First-principles data

Co in P63/mmc, brittle cleavage along a (0001) sheet of Ni solutes occupying Co lattice sites, Γ_Ni = 4.78 nm⁻² (1 per 4 primitive 2D cells), cell charge q = 0, cleaved between atomic planes spaced by 1.98 Å | PBEsol | decohesion energy without relaxation at a separation of 0.25 Å beyond the equilibrium interplanar spacing 0.432 J m⁻² | decohesion energy without relaxation at a separation of 0.45 Å beyond the equilibrium interplanar spacing 1.097 J m⁻² | decohesion energy without relaxation at a separation of 0.53 Å beyond the equilibrium interplanar spacing 1.386 J m⁻² | decohesion energy without relaxation at a separation of 0.65 Å beyond the equilibrium interplanar spacing 1.817 J m⁻² | decohesion energy without relaxation at a separation of 0.9 Å beyond the equilibrium interplanar spacing 2.642 J m⁻² | decohesion energy without relaxation at a separation of 1.4 Å beyond the equilibrium interplanar spacing 3.845 J m⁻²
Al in Fm-3m, decohesion at a (111) layer of interstitial hydrogen atoms, Γ_H = 4.84 nm⁻² (1 per 3 primitive 2D cells), cell charge q = 0, cleaved between atomic planes spaced by 2.30 Å | r2SCAN | decohesion energy without relaxation at a separation of 0.25 Å beyond the equilibrium interplanar spacing 0.128 J m⁻² | decohesion energy without relaxation at a separation of 0.45 Å beyond the equilibrium interplanar spacing 0.329 J m⁻² | decohesion energy without relaxation at a separation of 0.65 Å beyond the equilibrium interplanar spacing 0.532 J m⁻² | decohesion energy without relaxation at a separation of 0.9 Å beyond the equilibrium interplanar spacing 0.746 J m⁻² | decohesion energy without relaxation at a separation of 1.4 Å beyond the equilibrium interplanar spacing 1.054 J m⁻² | decohesion energy without relaxation at a separation of 2.2 Å beyond the equilibrium interplanar spacing 1.314 J m⁻²
Si in Fd-3m, brittle cleavage along a (111) sheet of Bi solutes occupying Si lattice sites, Γ_Bi = 1.95 nm⁻² (1 per 4 primitive 2D cells), cell charge q = 0, cleaved between atomic planes spaced by 2.36 Å | r2SCAN | decohesion energy without relaxation at a separation of 2.2 Å beyond the equilibrium interplanar spacing 2.522 J m⁻² | energy per unit area to pull the two halves far apart without relaxation 2.639 J m⁻²
Cu in Fm-3m, brittle cleavage along a (111) sheet of Ru solutes occupying Cu lattice sites, Γ_Ru = 4.52 nm⁻² (1 per 4 primitive 2D cells), cell charge q = 0, cleaved between atomic planes spaced by 2.06 Å | r2SCAN | energy per unit area to pull the two halves far apart without relaxation 3.379 J m⁻²